Calculated properties

pristine (-111) facet of m-ZrO2, surface Zr atom (bonded to H and 6 O; 0.9 Å below the adsorbate-free surface's top heavy atom; one of 2 alike) beside intact adsorbed SiH4, surface coverage 0.75 nm⁻² | r2SCAN+rVV10 (remark: at best metastable, as a reacted form is lower) | length of the Zr–H bond: 2.05 Å | distance from Zr to its nearest bonded O neighbour: 2.07 Å | max. Zr-O bond distance: 2.22 Å